Calculated properties

[r2SCAN with HSE06 band edges] triclinic Mg₂B₂O₅, oxygen vacancy, Wyckoff 2i, x = 0.06, y = 0.86, z = 0.3, growth conditions giving the defect its lowest formation energy: formation energy with Fermi level in mid gap = 1.77 eV
[r2SCAN] Cr1 Ga4(100) (Im3̄m, No. 229), terminated by a half-occupied layer of Cr, with 4 Ga beneath: outer atoms move out from slab middle (Cr) = -0.07 Å
[r2SCAN] Fe₂AlO₄ spinel(110), terminated by a half-occupied layer of FeO₂, with FeAlO₂ beneath: moment within spheres of topmost atoms (Fe) = 3.33 μB
[r2SCAN] C4 N1 Ti5(101̄1) (R3̄m, No. 166), terminated by a half-occupied layer of C, with Ti, C, Ti, C, Ti and C beneath: work function = 4.34 eV